Simulation summary

| crystal | space group | case | method | remark | result |
|---|---|---|---|---|---|
| trigonal HfZr2Se6 | P-31c | - | LDA | doubtful: it includes the strain energy of another functional's geometry | E_f -1.39 eV atom⁻¹ |
| trigonal CdZn2O3 | P3m1 | +0.75% biaxial strain parallel to (10-10) | r²SCAN | - | lattice constant c 16.84 angstrom; crystal density 6.045 g/cm^3; mean nearest-neighbour distance 2.016 angstrom; shortest Cd nearest-neighbour distance 2.163 angstrom; largest Cd–ligand distance in the first coordination shell 2.211 angstrom; out-of-plane strain normal to (10-10) -0.974 % |
| rhombohedral MoAl5 | R32 | - | HSE | - | elastic modulus C33 292.4 GPa; elastic modulus C44 105.2 GPa; Voigt-Reuss-Hill Poisson ratio ν_VRH 0.203; longitudinal sound speed in the polycrystalline material 7.808 km/s; polycrystalline transverse sound velocity 4.768 km/s; Debye temperature from elastic constants 633.1 K |
| V2CS | P63/mmc | - | HSE | - | softest optical mode frequency at q = 0 (negative if unstable) 122.0 cm^-1 |